At the DFT (r2SCAN) level, Ca2PdAu3In2 in P3m1 (ε_biax = +2% in the (0001) plane, all other strains zero) shows a calculated band-gap energy of 0.00 eV.

At the HSE12 level, InBi in P4/nmm ((110)-plane biaxial strain: +1.6%) shows a calculated band-gap energy of 0.00 eV.

At the PBE0 level, Sn4Pb2STe5 in P3m1 (-3% uniaxial strain along [11-20]) (remark: doubtful: the cells may differ in a second way, such as a distortion that only some of them made, so their differences needn't come from the stated change) shows a calculated band-gap energy of 0.86 eV.

According to GW (G₀W₀@HSE06), Rb2SrSn2S4 in C2/m ((001)-plane biaxial strain: +2%) has a calculated band-gap energy of 2.00 eV.